| Compound | Symmetry | Case | Method | Density of states within about 0.2 eV of the Fermi level [states/eV per atom] |
|---|---|---|---|---|
| AgCa4N2Sn | Amm2, no. 38 | +1.2% [001] uniaxial strain | r2SCAN-L | 0.276 |